Relaxed structures from a DFT study of the reaction H2(g) + C2H5* → H* + C2H6(g) (exchange with a surface group; the molecule's H atom bonds to the surface group's C atom, and the rest of the molecule stays on the surface) at a surface In atom on otherwise clean InN(10-10)

They can include metastable forms and reference structures, such as a clean host or a free molecule. Learned potentials proposed many of the starting structures, and made any amorphous part.

A slab (C2H24In48N48), relaxed in r2SCAN+rVV10 with the first 48 atoms held:
122
Lattice="14.1508 0 0 0 11.4112 0 0 0 25" pbc="T T F"
H 0 5.147 6
H 3.538 5.147 6
H 7.075 5.147 6
H 10.613 5.147 6
H 0 10.852 6
H 3.538 10.852 6
H 7.075 10.852 6
H 10.613 10.852 6
H 0 2.487 6.701
H 3.538 2.487 6.701
H 7.075 2.487 6.701
H 10.613 2.487 6.701
H 0 8.193 6.701
H 3.538 8.193 6.701
H 7.075 8.193 6.701
H 10.613 8.193 6.701
In 0 0 7.658
In 3.538 0 7.658
In 7.075 0 7.658
In 10.613 0 7.658
N 0 2.165 7.658
N 3.538 2.165 7.658
N 7.075 2.165 7.658
N 10.613 2.165 7.658
In 0 5.706 7.658
In 3.538 5.706 7.658
In 7.075 5.706 7.658
In 10.613 5.706 7.658
N 0 7.87 7.658
N 3.538 7.87 7.658
N 7.075 7.87 7.658
N 10.613 7.87 7.658
In 1.769 2.853 8.68
In 5.307 2.853 8.68
In 8.844 2.853 8.68
In 12.382 2.853 8.68
N 1.769 5.018 8.68
N 5.307 5.018 8.68
N 8.844 5.018 8.68
N 12.382 5.018 8.68
In 1.769 8.558 8.68
In 5.307 8.558 8.68
In 8.844 8.558 8.68
In 12.382 8.558 8.68
N 1.769 10.723 8.68
N 5.307 10.723 8.68
N 8.844 10.723 8.68
N 12.382 10.723 8.68
N 1.779 2.14 10.705
N 5.308 2.126 10.691
N 8.829 2.143 10.711
N 12.383 2.134 10.708
In 1.766 5.649 10.734
In 8.846 5.648 10.735
In 5.309 5.666 10.721
In 12.383 5.65 10.743
N 1.767 7.83 10.702
N 5.309 7.841 10.704
N 8.844 7.829 10.702
N 12.383 7.832 10.704
In 1.767 11.372 10.734
In 5.308 11.363 10.734
In 8.845 11.374 10.734
In 12.383 11.364 10.737
In 0.009 2.841 11.704
In 3.564 2.835 11.723
In 7.044 2.831 11.739
In 10.605 2.843 11.701
In 10.613 8.549 11.694
In 0 8.551 11.697
In 3.533 8.555 11.687
In 7.081 8.558 11.689
N 0.003 4.997 11.776
N 3.551 4.997 11.751
N 7.063 4.993 11.757
N 10.61 4.999 11.776
N 0.001 10.705 11.769
N 3.536 10.703 11.759
N 7.08 10.709 11.766
N 10.611 10.704 11.766
N 0.007 2.119 13.793
N 10.61 2.12 13.785
N 3.573 2.153 13.765
N 7.037 2.156 13.8
In 3.5 5.645 13.821
In 7.117 5.649 13.824
N 0.007 7.817 13.782
N 3.542 7.803 13.774
N 7.073 7.807 13.776
N 10.608 7.821 13.781
In 3.533 0.001 13.86
In 7.08 -0.001 13.871
In 0.01 5.658 13.898
In 10.607 5.663 13.895
In 0.001 11.376 13.887
In 10.617 11.375 13.878
In 12.383 3.001 14.546
In 1.778 8.714 14.534
In 5.305 8.735 14.494
In 8.838 8.716 14.533
In 12.385 8.701 14.541
In 1.8 2.972 14.562
In 8.828 2.983 14.558
N 5.309 4.949 14.749
N 1.781 5.007 14.841
N 8.836 5.014 14.849
N 12.382 5.022 14.83
N 1.779 10.732 14.819
N 5.305 10.741 14.796
N 8.84 10.735 14.827
N 12.382 10.721 14.825
In 5.299 2.755 14.969
H 5.305 5.288 15.713
H 8.806 1.121 16.496
H 3.004 1.218 16.691
H 8.78 1.76 16.9
C 4.938 2.175 17.04
H 2.892 2.949 17.114
H 5.459 1.231 17.208
C 3.442 2.015 17.303
H 5.373 2.927 17.702
H 3.229 1.75 18.344

A slab (C2H24In48N48), relaxed in r2SCAN+rVV10 with the first 48 atoms held:
122
Lattice="14.1508 0 0 0 11.4112 0 0 0 25" pbc="T T F"
H 0 5.147 6
H 3.538 5.147 6
H 7.075 5.147 6
H 10.613 5.147 6
H 0 10.852 6
H 3.538 10.852 6
H 7.075 10.852 6
H 10.613 10.852 6
H 0 2.487 6.701
H 3.538 2.487 6.701
H 7.075 2.487 6.701
H 10.613 2.487 6.701
H 0 8.193 6.701
H 3.538 8.193 6.701
H 7.075 8.193 6.701
H 10.613 8.193 6.701
In 0 0 7.658
In 3.538 0 7.658
In 7.075 0 7.658
In 10.613 0 7.658
N 0 2.165 7.658
N 3.538 2.165 7.658
N 7.075 2.165 7.658
N 10.613 2.165 7.658
In 0 5.706 7.658
In 3.538 5.706 7.658
In 7.075 5.706 7.658
In 10.613 5.706 7.658
N 0 7.87 7.658
N 3.538 7.87 7.658
N 7.075 7.87 7.658
N 10.613 7.87 7.658
In 1.769 2.853 8.68
In 5.307 2.853 8.68
In 8.844 2.853 8.68
In 12.382 2.853 8.68
N 1.769 5.018 8.68
N 5.307 5.018 8.68
N 8.844 5.018 8.68
N 12.382 5.018 8.68
In 1.769 8.558 8.68
In 5.307 8.558 8.68
In 8.844 8.558 8.68
In 12.382 8.558 8.68
N 1.769 10.723 8.68
N 5.307 10.723 8.68
N 8.844 10.723 8.68
N 12.382 10.723 8.68
N 1.784 2.142 10.709
N 5.308 2.126 10.692
N 8.831 2.141 10.706
N 12.381 2.134 10.706
In 1.768 5.649 10.735
In 8.846 5.649 10.734
In 5.307 5.666 10.721
In 12.381 5.652 10.742
N 1.769 7.83 10.703
N 5.306 7.841 10.704
N 8.844 7.83 10.702
N 12.382 7.833 10.704
In 1.769 11.373 10.735
In 5.307 11.362 10.735
In 8.844 11.373 10.733
In 12.381 11.364 10.737
In 0.006 2.843 11.696
In 3.569 2.832 11.732
In 7.049 2.833 11.731
In 10.604 2.843 11.7
In 10.612 8.549 11.695
In 0 8.551 11.695
In 3.533 8.559 11.691
In 7.08 8.556 11.69
N 0.003 4.999 11.775
N 3.551 4.993 11.756
N 7.063 4.996 11.756
N 10.609 5 11.777
N 0.001 10.705 11.765
N 3.535 10.708 11.765
N 7.079 10.705 11.764
N 10.61 10.703 11.765
N 0.001 2.118 13.784
N 10.608 2.12 13.782
N 3.577 2.153 13.793
N 7.041 2.155 13.78
In 3.504 5.649 13.824
In 7.115 5.645 13.826
N 0.004 7.819 13.781
N 3.542 7.806 13.777
N 7.073 7.804 13.777
N 10.605 7.819 13.782
In 7.081 0.002 13.865
In 0.002 5.663 13.893
In 10.602 5.661 13.897
In 3.531 11.408 13.873
In 10.615 11.376 13.877
In 14.148 11.374 13.882
In 1.787 2.984 14.539
In 12.379 3.001 14.542
In 1.776 8.712 14.536
In 5.308 8.736 14.498
In 8.835 8.717 14.534
In 12.38 8.702 14.541
In 8.822 2.977 14.558
N 5.307 4.948 14.752
N 1.778 5.011 14.836
N 12.38 5.021 14.83
N 1.772 10.731 14.818
N 5.309 10.742 14.795
N 8.839 10.736 14.826
N 12.379 10.722 14.823
N 8.834 5.009 14.851
In 5.308 2.752 14.978
H 5.313 5.289 15.715
H 8.875 1.127 16.477
H 8.874 1.764 16.889
H 6.1 1.322 17.11
C 5.488 2.226 17.083
H 4.502 1.94 17.458
H 7.055 3.693 17.523
C 6.092 3.352 17.917
H 5.438 4.229 17.945
H 6.258 3.049 18.955

A slab (C2H24In48N48), relaxed in r2SCAN+rVV10 with the first 48 atoms held:
122
Lattice="14.1508 0 0 0 11.4112 0 0 0 25" pbc="T T F"
H 0 5.147 6
H 3.538 5.147 6
H 7.075 5.147 6
H 10.613 5.147 6
H 0 10.852 6
H 3.538 10.852 6
H 7.075 10.852 6
H 10.613 10.852 6
H 0 2.487 6.701
H 3.538 2.487 6.701
H 7.075 2.487 6.701
H 10.613 2.487 6.701
H 0 8.193 6.701
H 3.538 8.193 6.701
H 7.075 8.193 6.701
H 10.613 8.193 6.701
In 0 0 7.658
In 3.538 0 7.658
In 7.075 0 7.658
In 10.613 0 7.658
N 0 2.165 7.658
N 3.538 2.165 7.658
N 7.075 2.165 7.658
N 10.613 2.165 7.658
In 0 5.706 7.658
In 3.538 5.706 7.658
In 7.075 5.706 7.658
In 10.613 5.706 7.658
N 0 7.87 7.658
N 3.538 7.87 7.658
N 7.075 7.87 7.658
N 10.613 7.87 7.658
In 1.769 2.853 8.68
In 5.307 2.853 8.68
In 8.844 2.853 8.68
In 12.382 2.853 8.68
N 1.769 5.018 8.68
N 5.307 5.018 8.68
N 8.844 5.018 8.68
N 12.382 5.018 8.68
In 1.769 8.558 8.68
In 5.307 8.558 8.68
In 8.844 8.558 8.68
In 12.382 8.558 8.68
N 1.769 10.723 8.68
N 5.307 10.723 8.68
N 8.844 10.723 8.68
N 12.382 10.723 8.68
N 1.779 2.14 10.704
N 5.308 2.126 10.691
N 8.828 2.143 10.712
N 12.384 2.134 10.708
In 8.846 5.649 10.735
In 1.766 5.65 10.733
In 5.307 5.667 10.721
In 12.383 5.652 10.742
N 1.767 7.83 10.701
N 5.308 7.842 10.704
N 8.844 7.83 10.703
N 12.383 7.833 10.703
In 1.768 11.372 10.733
In 5.306 11.362 10.734
In 8.845 11.374 10.735
In 12.384 11.363 10.738
In 0.01 2.84 11.704
In 3.563 2.834 11.723
In 7.043 2.831 11.737
In 10.608 2.843 11.698
In 0.002 8.552 11.698
In 3.532 8.554 11.69
In 7.08 8.56 11.69
In 10.614 8.551 11.694
N 0.004 4.996 11.775
N 3.55 4.996 11.752
N 7.062 4.992 11.757
N 10.611 4.999 11.775
N 0.002 10.706 11.769
N 3.535 10.703 11.759
N 7.078 10.71 11.766
N 10.612 10.705 11.765
N 0.008 2.12 13.794
N 10.613 2.119 13.786
N 3.57 2.154 13.764
N 7.032 2.155 13.805
In 3.5 5.647 13.819
In 7.111 5.65 13.823
N 0.009 7.818 13.779
N 3.539 7.804 13.772
N 7.072 7.806 13.776
N 10.609 7.82 13.781
In 3.527 0 13.86
In 0.009 5.661 13.89
In 10.612 5.664 13.894
In 0.006 11.374 13.887
In 7.08 11.408 13.875
In 10.617 11.373 13.882
In 8.828 2.984 14.543
In 12.386 3.001 14.548
In 1.778 8.71 14.547
In 5.303 8.736 14.492
In 8.838 8.714 14.535
In 12.386 8.701 14.538
In 1.799 2.975 14.562
N 5.307 4.948 14.752
N 1.78 5.011 14.848
N 8.836 5.012 14.836
N 12.386 5.023 14.832
N 1.779 10.731 14.831
N 5.301 10.741 14.793
N 8.84 10.732 14.818
N 12.385 10.72 14.821
In 5.294 2.753 14.973
H 5.305 5.29 15.715
H 1.772 6.83 16.49
H 2.967 1.24 16.68
H 1.778 7.467 16.901
C 4.913 2.172 17.04
H 2.877 2.973 17.106
H 5.421 1.221 17.207
C 3.414 2.031 17.295
H 5.354 2.915 17.708
H 3.192 1.766 18.334

A slab (H18In48N48), relaxed in r2SCAN+rVV10 with the first 48 atoms held:
114
Lattice="14.1508 0 0 0 11.4112 0 0 0 25" pbc="T T F"
H 0 5.147 6
H 3.538 5.147 6
H 7.075 5.147 6
H 10.613 5.147 6
H 0 10.852 6
H 3.538 10.852 6
H 7.075 10.852 6
H 10.613 10.852 6
H 0 2.487 6.701
H 3.538 2.487 6.701
H 7.075 2.487 6.701
H 10.613 2.487 6.701
H 0 8.193 6.701
H 3.538 8.193 6.701
H 7.075 8.193 6.701
H 10.613 8.193 6.701
In 0 0 7.658
In 3.538 0 7.658
In 7.075 0 7.658
In 10.613 0 7.658
N 0 2.165 7.658
N 3.538 2.165 7.658
N 7.075 2.165 7.658
N 10.613 2.165 7.658
In 0 5.706 7.658
In 3.538 5.706 7.658
In 7.075 5.706 7.658
In 10.613 5.706 7.658
N 0 7.87 7.658
N 3.538 7.87 7.658
N 7.075 7.87 7.658
N 10.613 7.87 7.658
In 1.769 2.853 8.68
In 5.307 2.853 8.68
In 8.844 2.853 8.68
In 12.382 2.853 8.68
N 1.769 5.018 8.68
N 5.307 5.018 8.68
N 8.844 5.018 8.68
N 12.382 5.018 8.68
In 1.769 8.558 8.68
In 5.307 8.558 8.68
In 8.844 8.558 8.68
In 12.382 8.558 8.68
N 1.769 10.723 8.68
N 5.307 10.723 8.68
N 8.844 10.723 8.68
N 12.382 10.723 8.68
N 1.76 2.133 10.704
N 5.323 2.141 10.712
N 8.851 2.123 10.693
N 12.361 2.139 10.712
In 12.378 5.646 10.742
In 1.761 5.656 10.734
In 5.311 5.666 10.719
In 8.854 5.652 10.734
N 1.771 7.834 10.706
N 5.304 7.841 10.703
N 8.843 7.831 10.704
N 12.385 7.829 10.7
In 1.757 11.364 10.733
In 5.317 11.371 10.734
In 8.856 11.358 10.738
In 12.372 11.371 10.74
In 3.538 2.84 11.671
In 7.118 2.833 11.726
In 14.131 2.844 11.697
N 7.058 4.991 11.748
In 10.618 8.549 11.7
In 3.537 8.563 11.688
In 7.079 8.557 11.693
In 14.144 8.551 11.696
In 10.581 2.836 11.762
N 0.008 4.998 11.776
N 3.553 4.997 11.768
N 10.611 4.992 11.762
N 3.536 10.713 11.753
N 7.079 10.707 11.765
N 10.615 10.702 11.778
N 14.147 10.704 11.766
N 3.507 2.133 13.769
N 10.561 2.138 13.815
N 14.147 2.116 13.784
N 7.151 2.155 13.792
In 7.174 5.636 13.814
In 3.482 5.691 13.824
N 0.001 7.82 13.782
N 3.554 7.836 13.79
N 7.045 7.792 13.774
N 10.629 7.78 13.765
In 10.595 5.615 13.889
In 14.133 5.666 13.896
In 3.515 11.376 13.857
In 7.126 11.404 13.876
In 10.602 11.399 13.905
In 14.137 11.371 13.882
In 5.334 2.827 14.498
In 1.739 3.016 14.547
In 12.348 2.973 14.55
In 8.852 8.648 14.522
In 1.762 8.713 14.541
In 12.367 8.703 14.54
In 5.325 8.773 14.516
N 5.304 4.935 14.755
N 1.778 5.037 14.85
N 8.842 4.992 14.825
N 12.383 4.997 14.829
N 1.765 10.732 14.823
N 8.848 10.657 14.8
N 12.377 10.72 14.827
N 5.313 10.793 14.788
In 8.865 2.902 15.035
H 5.32 5.201 15.74
H 8.801 2.148 16.594
